Simulation summary

Formula; Space group; Functional; Result
Ga₂O₆VZn; C2/c, No. 15; HSE06; theoretical Eg^dir 2.94 eV
CeO₂Sb₂UZn₂; P4mm, No. 99; r2SCAN; density of states at the Fermi level 0.065 per eV per atom